formula  system  method  remark  ¹⁴N A-tensor eigenvalue of smallest magnitude [MHz]  intermediate-magnitude principal value of the ¹⁴N hyperfine tensor [MHz]  A(¹⁴N) principal value (largest in magnitude) [MHz]  core polarisation term of the ¹⁴N isotropic HFCC [MHz]
β-N4Si3  (C_Si–H_i) defect complex, charge 0, spin 1/2, about Cs symmetry, nucleus: N with 1 C at 1.47 Å and 2 Si at 1.77 to 1.80 Å, 1.47 Å from the atom with the most spin, mean of 2 alike  DFT-HSE06  this charge is never the stable one  3.76  3.98  13.4  -1.95